HSE06 gives a neutral P-site vacancy in As$_{2}$Nb$_{3}$P$_{2}$Ta (C2) (periodic cell with 32 atoms) a DOS within ~0.4 eV of E$_{F}$ of 0.284 states/eV per atom. optB88-vdW predicts that As$_{2}$BiSr$_{5}$ (I4/mcm) has a DOS within ~0.4 eV of E$_{F}$ of 0.295 states/eV per atom. HISS gives substitutional Ta on the Nb site (site 1 of 2) in CN$_{2}$Nb$_{3}$ (R32) (site fraction 1/24) a DOS within ~0.4 eV of E$_{F}$ of 0.275 states/eV per atom. BEEF-vdW gives CoFeMn$_{3}$NiPd$_{2}$ (C2/m) a DOS within ~0.4 eV of E$_{F}$ of 0.764 states/eV per atom, a spin polarization around the Fermi energy of -54.35 % and a maximum atom-resolved spin moment of 3.657 μB. HISS gives substitutional Y on the La site in LaPdZn (P31m) (site fraction 1/9) a DOS within ~0.4 eV of E$_{F}$ of 0.553 states/eV per atom. LDA predicts that neutral antisite Pd on the Ga sublattice in Ba$_{2}$GaPdRh (P4/nmm) (periodic cell with 30 atoms) has a DOS within ~0.4 eV of E$_{F}$ of 0.506 states/eV per atom. HSE12s predicts that substitutional Si on the Sb site in FeSb$_{2}$Y$_{6}$ (P$\bar{6}$2m) (site fraction 1/6) (remark: doubtful: the cells may be in different spin or electronic states, so their differences needn't come from the stated change) has a DOS within ~0.4 eV of E$_{F}$ of 0.522 states/eV per atom, a spin polarization around the Fermi energy of 0.25 %, a total spin moment per cell of 6.578 μB and a maximum atom-resolved spin moment of 3.541 μB. r2SCAN predicts that substitutional Cu on the Mn site in MnAl (manganese aluminum) (Pm$\bar{3}$m) (site fraction 1/16) has a DOS within ~0.4 eV of E$_{F}$ of 0.491 states/eV per atom, a spin polarization around the Fermi energy of -37.86 %, a total spin moment per cell of 48.24 μB and a maximum atom-resolved spin moment of 3.397 μB. PBEsol gives FeIr4Al3 (P4/mmm) a DOS within ~0.4 eV of E$_{F}$ of 0.640 states/eV per atom, a spin polarization around the Fermi energy of -64.00 % and a maximum atom-resolved spin moment of 3.094 μB. PBEsol gives substitutional Ag on the Pt site in Fe$_{6}$Ni$_{2}$Pt (C2/m) (site fraction 1/4) a DOS within ~0.4 eV of E$_{F}$ of 1.016 states/eV per atom, a spin polarization around the Fermi energy of -21.33 %, a total spin moment per cell of 66.59 μB and a maximum atom-resolved spin moment of 2.631 μB. r2SCAN predicts that neutral antisite Rh on the Sc sublattice in BRh$_{6}$Sc$_{2}$ (Fm$\bar{3}$m) (periodic cell with 36 atoms) has a DOS within ~0.4 eV of E$_{F}$ of 0.767 states/eV per atom. r2SCAN gives substitutional Au on the Ga site in D019 Fe$_{3}$Ga (site fraction 1/6) a DOS within ~0.4 eV of E$_{F}$ of 0.658 states/eV per atom, a spin polarization around the Fermi energy of -49.85 %, a total spin moment per cell of 46.51 μB and a maximum atom-resolved spin moment of 2.773 μB. PBEsol gives substitutional Hf on the Zr site in CoScZnZr (F$\bar{4}$3m) (12.5% Hf substitution) a DOS within ~0.4 eV of E$_{F}$ of 0.786 states/eV per atom, a total spin moment per cell of 0.090 μB and a maximum atom-resolved spin moment of 0.465 μB. LAK predicts that the point defect La_Ba in barium palladium aluminum silicide BaPdAlSi2 (I-4m2) (1 in 5) has a DOS within ~0.4 eV of E$_{F}$ of 0.237 states/eV per atom. PBEsol predicts that a neutral interstitial C atom in CoFe$_{6}$ (R$\bar{3}$m) (periodic cell with 28 atoms) has a DOS within ~0.4 eV of E$_{F}$ of 0.860 states/eV per atom, a spin polarization around the Fermi energy of 6.78 %, a total spin moment per cell of 60.97 μB and a maximum atom-resolved spin moment of 2.556 μB. PBEsol predicts that substitutional Ga on the Au site in Al$_{2}$Au$_{2}$LaZn (C2/m) (site fraction 1/8) has a DOS within ~0.4 eV of E$_{F}$ of 0.428 states/eV per atom. BEEF-vdW predicts that the (11$\bar{2}$0) facet of ScS (scandium monosulfide) (P6$_{3}$/mmc) (t$_{film}$ = 9.0 Å) has a DOS within ~0.4 eV of E$_{F}$ of 0.708 states/eV per atom. r2SCAN+rVV10 predicts that neutral antisite Hf on the Nb sublattice in HfNbTe$_{4}$ (P$\bar{3}$m1) (periodic cell with 24 atoms) has a DOS within ~0.4 eV of E$_{F}$ of 0.431 states/eV per atom. rVV10 gives substitutional Se on the Te site in 1T-hafnium ditelluride (site fraction 1/18) a DOS within ~0.4 eV of E$_{F}$ of 0.267 states/eV per atom. LDA gives GeMn$_{2}$Ta (P4/mmm) a DOS within ~0.4 eV of E$_{F}$ of 0.932 states/eV per atom, a spin polarization around the Fermi energy of -33.20 % and a maximum atom-resolved spin moment of 0.459 μB. HSE06 gives As substituting for Ge in TiRuGe (Pnma) (1 in 8) a DOS within ~0.4 eV of E$_{F}$ of 0.304 states/eV per atom. PBEsol gives substitutional Ag on the Au site in AuCaSi$_{3}$Sr (Fmmm) (site fraction 1/4) a DOS within ~0.4 eV of E$_{F}$ of 0.239 states/eV per atom. r2SCAN+rVV10 predicts that C substituting for N in LaZrN2 (R-3m) (1 in 14) has a DOS within ~0.4 eV of E$_{F}$ of 0.260 states/eV per atom. r2SCAN gives Mg3Hf2TiPd6 (Cmmm) a DOS within ~0.4 eV of E$_{F}$ of 0.651 states/eV per atom and a largest normal-mode wavenumber at the simulation cell's Brillouin-zone center of 260.6 cm^-1. rev-vdW-DF2 gives a neutral Li interstitial in CuPt-ordered InGaSb2 (R3m) (28-atom cell) a DOS within ~0.4 eV of E$_{F}$ of 0.164 states/eV per atom. rev-vdW-DF2 gives Pd$_{5}$Se$_{8}$ (I$\bar{4}$m2) a DOS within ~0.4 eV of E$_{F}$ of 0.455 states/eV per atom. PBEsol gives a neutral interstitial H atom in Al$_{2}$AuTi$_{3}$ (P4/mmm) (periodic cell with 24 atoms) a DOS within ~0.4 eV of E$_{F}$ of 0.849 states/eV per atom. HSE06 predicts that the neutral Sc self-interstitial in BiNi$_{2}$Sc$_{5}$ (I4/mcm) (periodic cell with 32 atoms) has a DOS within ~0.4 eV of E$_{F}$ of 0.678 states/eV per atom. PBEsol predicts that K3HfNb2O9 (P-3m1) has a DOS within ~0.4 eV of E$_{F}$ of 0.388 states/eV per atom. PBEsol+SOC predicts that a neutral Au vacancy (next to 10 Au and 2 Ca) in CaAu7 (Fm-3m) (32-atom cell) has a DOS within ~0.4 eV of E$_{F}$ of 0.355 states/eV per atom. LDA gives a neutral interstitial O atom in CuRh$_{3}$ (C2/m) (periodic cell with 32 atoms) a DOS within ~0.4 eV of E$_{F}$ of 1.329 states/eV per atom. r2SCAN+D3(BJ) gives a neutral Te-on-Se antisite (site 6 of 6) in Hf2Se3Te (P3m1) (36-atom cell) a DOS within ~0.4 eV of E$_{F}$ of 0.172 states/eV per atom.